Calculated properties

Crystal, Symmetry, Functional, Result
Tl4Ce3NpS8, R-3m, r²SCAN+rVV10, Np 6d PDOS per atom integrated over occupied states 1.9; Np 5f PDOS per atom integrated over occupied states 4.2; centroid of the occupied Np 5f PDOS (E_VBM = 0) -0.78 eV; S 3p PDOS per atom integrated over occupied states 4.6; centroid of the occupied S 3p PDOS (E_VBM = 0) -3.24 eV
BaSb2S4, P2_1/c, r²SCAN+rVV10, Ba 5p PDOS per atom integrated over occupied states 6.0; centroid of the occupied Ba 5p PDOS (E_VBM = 0) -12.42 eV; Sb 5s PDOS per atom integrated over occupied states 1.8; centroid of the occupied Sb 5s PDOS (E_VBM = 0) -8.19 eV; Sb 5p PDOS per atom integrated over occupied states 2.4; S 3p PDOS per atom integrated over occupied states 4.8
PtInGa4, P2_1/m, DFT-r2SCAN, Ga 4s PDOS per atom integrated over occupied states 1.1; occupied Ga 4s band center relative to the Fermi level -6.27 eV; Ga 4p PDOS per atom integrated over occupied states 2.0; occupied Ga 4p band center relative to the Fermi level -4.12 eV
Ba2PdZn3Sn4, P-4m2, DFT-r2SCAN, Ba 5p PDOS per atom integrated over occupied states 6.0; occupied Ba 5p band center relative to the Fermi level -13.67 eV; Pd 4d PDOS per atom integrated over occupied states 9.5; occupied Pd 4d band center relative to the Fermi level -2.85 eV; Zn 3d PDOS per atom integrated over occupied states 10; occupied Zn 3d band center relative to the Fermi level -7.54 eV
SrAu5Si2Bi, P4/mmm, DFT-r2SCAN, Bi 6p PDOS per atom integrated over occupied states 3.3; occupied Bi 6p band center relative to the Fermi level -3.57 eV
C18H14Cl2PdS2, P-1, r²SCAN+rVV10, Pd 4d PDOS per atom integrated over occupied states 8.9; centroid of the occupied Pd 4d PDOS (E_VBM = 0) -1.95 eV; C 2p PDOS per atom integrated over occupied states 3.1; H 1s PDOS per atom integrated over occupied states 0.7; centroid of the occupied H 1s PDOS (E_VBM = 0) -5.63 eV; S 3p PDOS per atom integrated over occupied states 3.8
FeCo3Ir4, I4/mmm, DFT-r2SCAN, Fe 3d PDOS per atom integrated over occupied states 6.5; occupied Fe 3d band center relative to the Fermi level -3.48 eV; Co 3d PDOS per atom integrated over occupied states 7.6; occupied Co 3d band center relative to the Fermi level -2.79 eV; Ir 5d PDOS per atom integrated over occupied states 8.0; occupied Ir 5d band center relative to the Fermi level -3.44 eV
Na3NdSm2S6, C2/m, DFT-r2SCAN, Nd 5d PDOS per atom integrated over occupied states 1.8; Sm 5d PDOS per atom integrated over occupied states 1.8; S 3p PDOS per atom integrated over occupied states 4.9; centroid of the occupied S 3p PDOS (E_VBM = 0) -1.35 eV
ScZrPt2, Amm2, DFT-r2SCAN, Sc 3d PDOS per atom integrated over occupied states 1.8; occupied Sc 3d band center relative to the Fermi level -2.52 eV; Zr 4d PDOS per atom integrated over occupied states 2.9; occupied Zr 4d band center relative to the Fermi level -2.72 eV; Pt 5d PDOS per atom integrated over occupied states 9.0; occupied Pt 5d band center relative to the Fermi level -3.78 eV
SiO2, Ia-3d, DFT-r2SCAN, Si 3p PDOS per atom integrated over occupied states 0.9; centroid of the occupied Si 3p PDOS (E_VBM = 0) -4.45 eV; O 2p PDOS per atom integrated over occupied states 5.2; centroid of the occupied O 2p PDOS (E_VBM = 0) -2.57 eV
C24H28LiN8S4Sm, I-4, r²SCAN+rVV10, Sm 5d PDOS per atom integrated over occupied states 1.5; centroid of the occupied Sm 5d PDOS (E_VBM = 0) -2.08 eV; C 2p PDOS per atom integrated over occupied states 2.7; centroid of the occupied C 2p PDOS (E_VBM = 0) -5.40 eV; N 2p PDOS per atom integrated over occupied states 3.6; centroid of the occupied N 2p PDOS (E_VBM = 0) -4.36 eV
PaTl3Po4, Cmmm, r²SCAN+rVV10, Pa 6d PDOS per atom integrated over occupied states 2.8; centroid of the occupied Pa 6d PDOS (E_VBM = 0) -3.13 eV; Pa 5f PDOS per atom integrated over occupied states 1.6; centroid of the occupied Pa 5f PDOS (E_VBM = 0) -1.28 eV; Tl 6s PDOS per atom integrated over occupied states 1.9; centroid of the occupied Tl 6s PDOS (E_VBM = 0) -5.37 eV
Ca5Cu2Sn5, Immm, DFT-r2SCAN, Cu 3d PDOS per atom integrated over occupied states 9.8; occupied Cu 3d band center relative to the Fermi level -2.89 eV; Sn 5s PDOS per atom integrated over occupied states 1.6; occupied Sn 5s band center relative to the Fermi level -7.15 eV; Sn 5p PDOS per atom integrated over occupied states 3.6; occupied Sn 5p band center relative to the Fermi level -1.94 eV
Li2SrSnS4, I-42m, DFT-r2SCAN, Sn 5s PDOS per atom integrated over occupied states 1.1; centroid of the occupied Sn 5s PDOS (E_VBM = 0) -7.98 eV; Sn 5p PDOS per atom integrated over occupied states 2.0; S 3p PDOS per atom integrated over occupied states 5.0; centroid of the occupied S 3p PDOS (E_VBM = 0) -1.69 eV
CaPd2Zn2, I4/mmm, DFT-r2SCAN, Pd 4d PDOS per atom integrated over occupied states 9.6; occupied Pd 4d band center relative to the Fermi level -3.10 eV; Zn 3d PDOS per atom integrated over occupied states 10; occupied Zn 3d band center relative to the Fermi level -7.31 eV
HfCu4Sn, F-43m, DFT-r2SCAN, Hf 5d PDOS per atom integrated over occupied states 3.3; occupied Hf 5d band center relative to the Fermi level -3.12 eV; Cu 3d PDOS per atom integrated over occupied states 9.7; occupied Cu 3d band center relative to the Fermi level -3.81 eV; Sn 5s PDOS per atom integrated over occupied states 1.4; occupied Sn 5s band center relative to the Fermi level -8.64 eV
MgV2O4, P1, r²SCAN+U, V 3d PDOS per atom integrated over occupied states 3.1; centroid of the occupied V 3d PDOS (E_VBM = 0) -2.59 eV; O 2p PDOS per atom integrated over occupied states 5.2; centroid of the occupied O 2p PDOS (E_VBM = 0) -4.56 eV
Tl4CdU3O12, Im-3m, DFT-r2SCAN, Tl 6s PDOS per atom integrated over occupied states 1.8; centroid of the occupied Tl 6s PDOS (E_VBM = 0) -2.73 eV; Tl 6p PDOS per atom integrated over occupied states 0.5; centroid of the occupied Tl 6p PDOS (E_VBM = 0) -2.98 eV; Cd 4d PDOS per atom integrated over occupied states 9.9; centroid of the occupied Cd 4d PDOS (E_VBM = 0) -6.95 eV
TlFe2Cl6, C2, r²SCAN+U+rVV10, Tl 6s PDOS per atom integrated over occupied states 2.0; centroid of the occupied Tl 6s PDOS (E_VBM = 0) -3.36 eV; Tl 6p PDOS per atom integrated over occupied states 0.7; Fe 3d PDOS per atom integrated over occupied states 6.0; centroid of the occupied Fe 3d PDOS (E_VBM = 0) -4.84 eV; Cl 3p PDOS per atom integrated over occupied states 5.5
Nb2VTe4Se2, P3m1, r²SCAN+rVV10, Nb 4d PDOS per atom integrated over occupied states 4.3; occupied Nb 4d band center relative to the Fermi level -2.26 eV; V 3d PDOS per atom integrated over occupied states 3.7; occupied V 3d band center relative to the Fermi level -1.92 eV; Te 5s PDOS per atom integrated over occupied states 1.8; occupied Te 5s band center relative to the Fermi level -11.07 eV
Ca3ZnIn3, C2/m, DFT-r2SCAN, Zn 3d PDOS per atom integrated over occupied states 10; occupied Zn 3d band center relative to the Fermi level -7.33 eV; In 5s PDOS per atom integrated over occupied states 1.5; occupied In 5s band center relative to the Fermi level -5.38 eV; In 5p PDOS per atom integrated over occupied states 3.0; occupied In 5p band center relative to the Fermi level -1.67 eV
PuVO5, C2/c, r²SCAN+U, Pu 6d PDOS per atom integrated over occupied states 1.4; centroid of the occupied Pu 6d PDOS (E_VBM = 0) -3.44 eV; Pu 5f PDOS per atom integrated over occupied states 4.6; centroid of the occupied Pu 5f PDOS (E_VBM = 0) -2.05 eV; V 3d PDOS per atom integrated over occupied states 2.9; centroid of the occupied V 3d PDOS (E_VBM = 0) -3.58 eV
Rb3TlW2S8, P-3m1, r²SCAN+rVV10, S 3p PDOS per atom integrated over occupied states 4.6; centroid of the occupied S 3p PDOS (E_VBM = 0) -1.91 eV
La2Ir3Al5, Ibam, DFT-r2SCAN, Al 3p PDOS per atom integrated over occupied states 2.1; occupied Al 3p band center relative to the Fermi level -3.11 eV
CsPuH2Br8, P-1, r²SCAN+rVV10, Cs 5p PDOS per atom integrated over occupied states 6.0; centroid of the occupied Cs 5p PDOS (E_VBM = 0) -6.50 eV; Pu 6d PDOS per atom integrated over occupied states 2.5; Pu 5f PDOS per atom integrated over occupied states 4.9; centroid of the occupied Pu 5f PDOS (E_VBM = 0) -1.37 eV; H 1s PDOS per atom integrated over occupied states 0.5
Ba8Fe3N8, C2/m, DFT-r2SCAN, Ba 5p PDOS per atom integrated over occupied states 6.0; occupied Ba 5p band center relative to the Fermi level -13.71 eV; Fe 3d PDOS per atom integrated over occupied states 6.3; occupied Fe 3d band center relative to the Fermi level -3.49 eV; N 2p PDOS per atom integrated over occupied states 4.4; occupied N 2p band center relative to the Fermi level -3.18 eV
C7H13CoN12, P-1, r²SCAN+rVV10, Co 3d PDOS per atom integrated over occupied states 7.4; centroid of the occupied Co 3d PDOS (E_VBM = 0) -1.39 eV; C 2p PDOS per atom integrated over occupied states 2.9; centroid of the occupied C 2p PDOS (E_VBM = 0) -5.67 eV; N 2p PDOS per atom integrated over occupied states 3.4; centroid of the occupied N 2p PDOS (E_VBM = 0) -5.11 eV
Cu5ZnP, P4/mmm, DFT-r2SCAN, Cu 3d PDOS per atom integrated over occupied states 9.7; occupied Cu 3d band center relative to the Fermi level -3.37 eV; Zn 3d PDOS per atom integrated over occupied states 10; occupied Zn 3d band center relative to the Fermi level -7.61 eV; P 3p PDOS per atom integrated over occupied states 4.3; occupied P 3p band center relative to the Fermi level -4.90 eV
Mg2Rh12P7, P-6, DFT-r2SCAN, Rh 4d PDOS per atom integrated over occupied states 8.2; occupied Rh 4d band center relative to the Fermi level -3.29 eV; P 3p PDOS per atom integrated over occupied states 3.5; occupied P 3p band center relative to the Fermi level -5.66 eV
SrZn3Al2, P6/mmm, DFT-r2SCAN, Zn 3d PDOS per atom integrated over occupied states 9.9; occupied Zn 3d band center relative to the Fermi level -7.89 eV; Al 3p PDOS per atom integrated over occupied states 3.0; occupied Al 3p band center relative to the Fermi level -3.58 eV
Sc4Co2RuGa, R-3m, DFT-r2SCAN, Sc 3d PDOS per atom integrated over occupied states 1.9; occupied Sc 3d band center relative to the Fermi level -1.79 eV; Co 3d PDOS per atom integrated over occupied states 7.8; occupied Co 3d band center relative to the Fermi level -1.85 eV; Ru 4d PDOS per atom integrated over occupied states 7.6; occupied Ru 4d band center relative to the Fermi level -1.98 eV
CaAu2InGa, P4/nmm, DFT-r2SCAN, Au 5d PDOS per atom integrated over occupied states 9.6; occupied Au 5d band center relative to the Fermi level -5.05 eV; In 5s PDOS per atom integrated over occupied states 1.5; occupied In 5s band center relative to the Fermi level -5.80 eV; In 5p PDOS per atom integrated over occupied states 2.6; occupied In 5p band center relative to the Fermi level -2.90 eV